First-principles data

r2SCAN run on SrMg₂H₆ (P4/mmm) finished: in-plane (ab) hole effective mass = 0.66 mₑ, hole effective mass along the c axis = 0.71 mₑ
r2SCAN run on CaNi4C (P6/mmm) finished: electric field gradient V_zz at C = -0.06 ×10²¹ V/m², EFG asymmetry parameter η at the C site = 0.00
r2SCAN run on Na₂Cr₂TiS₆ (C2/m) finished: electron density-of-states effective mass = 9.5 mₑ, effective DOS N_c (T = 300 K) = 7.3e+20 cm⁻³, spacing of the two lowest conduction bands in the spin channel of the CBM = 0.00 eV, hole effective mass m_h* = 1.1 mₑ, valence-band density-of-states effective mass = 2.4 mₑ, valence-band effective DOS at 300 K = 9.4e+19 cm⁻³
r2SCAN run on CaSnIrO₆ (P-31c) finished: in-plane (ab) electron effective mass = 1.3 mₑ, effective mass of electrons along the crystallographic c axis = 7.0 mₑ
r2SCAN run on Sr2PtSn3 (Cm) finished: volume = 27 Å³ per atom
r2SCAN run on HfFeRhSn (F-43m) finished: Hf 5d orbital occupancy per atom = 3.1, occupied Hf 5d band center relative to the Fermi level = -2.81 eV, Fe 3d orbital occupancy per atom = 6.9, occupied Fe 3d band center relative to the Fermi level = -1.72 eV, Rh 4d orbital occupancy per atom = 8.4, occupied Rh 4d band center relative to the Fermi level = -3.07 eV
r2SCAN run on Nb₃Ga₂ (P4/mbm) finished: elastic constant C11 = 308 GPa, elastic constant C12 = 121 GPa, elastic constant C13 = 120 GPa, elastic constant C33 = 276 GPa, elastic constant C44 = 131 GPa, elastic constant C66 = 103 GPa
r2SCAN+rVV10 run on Rb₃ZnBr₆ (Cmc2₁) finished: enthalpy of formation = -1.5 eV atom⁻¹
r2SCAN run on LaYAgIn (F-43m) finished: λ_dip (reflectance) = 520 nm, reflectance at the dip minimum = 49 %
r2SCAN run on CaSc₂Zn₉ (R-3m) finished: Zn–Zn nearest-neighbor distance = 2.57 Å, Sc–Zn nearest-neighbor distance = 2.97 Å, Ca–Zn nearest-neighbor distance = 3.05 Å
r2SCAN+rVV10 run on C7H12ClNO3S (P-1) finished: absolute value of the nuclear quadrupole coupling constant of sulfur = 27.7 MHz, max. NQR freq. (S) = 14.4 MHz, electric field gradient V_zz at Cl = 2.97 ×10²¹ V/m², EFG asymmetry parameter η at the Cl site = 0.78, absolute value of the nuclear quadrupole coupling constant of chlorine = 5.87 MHz, max. NQR freq. (Cl) = 3.22 MHz
r2SCAN run on ZrIrPdSn (F-43m) finished: Ir–Sn nearest-neighbor distance = 2.84 Å, Zr–Ir nearest-neighbor distance = 2.84 Å, Zr–Pd nearest-neighbor distance = 2.84 Å
r2SCAN run on SrLuSi₄N₇ (P6₃mc) finished: in-plane (ab) hole effective mass = 6.2 mₑ, hole effective mass along the c axis = 0.80 mₑ
r2SCAN run on Mg₂(SeO₃)F₂ (Pnma) finished: Bader volume averaged over Mg sites = 4.7 Å3, Bader volume averaged over Se sites = 14.0 Å3, Bader volume averaged over O sites = 14.4 Å3, Bader volume averaged over F sites = 13.7 Å3
r2SCAN run on Sc₂Ru₃In (Cmmm) finished: bulk modulus = 162 GPa
r2SCAN+rVV10 run on Ba₂CdBi₂ (Ibam) finished: enthalpy of formation = -0.9 eV atom⁻¹
r2SCAN run on Sr₄GaGe₃ (Pmm2) finished: Ge 4p orbital occupancy per atom = 3.6, occupied Ge 4p band center relative to the Fermi level = -2.06 eV
r2SCAN+U run on Co₆OF₁₁ (P1) finished: magnetic moment = 0.1 μB per atom
r2SCAN+rVV10 run on La₅Ge₂Bi₂ (Cmce) finished: ρλ along the worst axis = 51.4 ×10⁻¹⁶ Ω m², current spin polarisation P = 48 %
r2SCAN run on Ca₃Rh₂Pd₂As₄ (P-3m1) finished: Rh 4d orbital occupancy per atom = 8.4, occupied Rh 4d band center relative to the Fermi level = -2.63 eV, Pd 4d orbital occupancy per atom = 9.4, occupied Pd 4d band center relative to the Fermi level = -3.23 eV, As 4s orbital occupancy per atom = 1.7, occupied As 4s band center relative to the Fermi level = -11.42 eV
r2SCAN run on Hf₂TiFe₂Pd₂As₄ (Pm) finished: magnetic moment = 0.4 μB per atom
r2SCAN run on Ca2InSbN (P4/mmm) finished: volume = 22 Å³ per atom
r2SCAN+rVV10 run on Sc₃Te₄ (R3m) finished: DOS at the Fermi level = 0.34 per eV per atom
r2SCAN+rVV10 run on BaMgRuP (P4/nmm) finished: Bader volume averaged over Ba sites = 30.9 Å3, Bader volume averaged over Mg sites = 34.6 Å3, Bader volume averaged over Ru sites = 16.8 Å3, Bader volume averaged over P sites = 21.6 Å3
r2SCAN run on Ba₂Au₃Si (Pmm2) finished: Bader volume averaged over Ba sites = 26.8 Å3, Bader volume averaged over Au sites = 30.3 Å3, Bader volume averaged over Si sites = 22.7 Å3
r2SCAN run on Li₂ZnGe (P6₃/mmc) finished: Bader volume averaged over Li sites = 3.8 Å3, Bader volume averaged over Zn sites = 21.4 Å3, Bader volume averaged over Ge sites = 35.6 Å3
r2SCAN+rVV10 run on Na₄EuSi₂Se₆ (C2) finished: energy above hull (E_hull) = 0.0 meV atom⁻¹, E_coh = 3.78 eV atom⁻¹, mass density = 4.01 g/cc [experiment: Na4EuSi2Se6 (monoclinic): density = 3.908 g/cm³ (single crystal, calculated from X-ray cell)]
r2SCAN+U run on BiCuTeO₆ (P2/c) finished: energy above hull (E_hull) = 169 meV atom⁻¹, mass density = 6.61 g/cc, heat of formation with spin-orbit effects included = -0.892 eV atom⁻¹
r2SCAN+U run on BaNpO3 (Pnma) finished: enthalpy of formation = -3.4 eV atom⁻¹
r2SCAN run on W₃MoAl (C2/m) finished: Bader partial charge averaged over W sites = -0.38 e, Bader partial charge averaged over Mo sites = -0.15 e, Bader partial charge averaged over Al sites = 1.29 e
r2SCAN run on PuWC2 (Pnma) finished: volume = 13 Å³ per atom
r2SCAN run on ScZr2Ag (Pmma) finished: spectral reflectance R(λ) at 450 nm = 56 %, spectral reflectance R(λ) at 550 nm = 61 %, spectral reflectance R(λ) at 633 nm = 59 %, spectral reflectance R(λ) at 650 nm = 59 %